DFT results

Q: What does DFT (PBE) give for InAlAsBi (R3m)?
A: The lowest zone-centre optic mode frequency (negative when imaginary) is 37.68 cm^-1.